Simulation summary

formula & space group & functional & result \\
\hline
MnCo$_2$PdN & P4/mmm, tetragonal & GGA-PBE & maximum local magnetic moment 2.90 μB; spontaneous magnetization 1.36 T; magnitude of the spin polarization at the Fermi level 26 %; energy change from FM to the most stable non-FM ordering 56 meV per magnetic atom \\
Ag$_2$BrCl$_3$ & R-3m, rhombohedral & DD-RSH-CAM with spin-orbit coupling & theoretical electronic band gap 2.74 eV \\
osmium trioxide difluoride & Ima2, orthorhombic & r2SCAN+rVV10 & magnetic moment per atom 0.00 Bohr magnetons per atom \\
Mn$_2$FeZnN & P4/mmm, tetragonal & r²SCAN & formation energy from the elements -0.27 eV/atom \\